Calculated properties

Compound & Symmetry & System & Method & Result & lab value \\
\hline
B2 AlPd & Pm-3m & Y substituting for Al, 1 in 16 & PBEsol & DOS near E$_F$ (about ±0.4 eV) 0.314 states/eV per atom & - \\
zinc-blende aluminum arsenide & - & (110) slab, 16.2 Å film & PBE+D3(BJ) & ionization energy 5.32 eV & AlAs (F-43m): ionisation energy = 6 eV \\
intermetallic Mn$_2$GaAl & Pmmm & (110) slab, 13.0 Å film & PBE & avg. NN distance r$_{NN}$ 2.619 angstrom; vertical distance between the film's topmost and bottommost nuclei 11.27 angstrom; shortest interatomic contact 2.609 angstrom & - \\
NiAs-type TiAs & P63/mmc & (11-20) surface, 3.6 Å film & LDA & DOS near E$_F$ (about ±0.4 eV) 0.698 states/eV per atom & - \\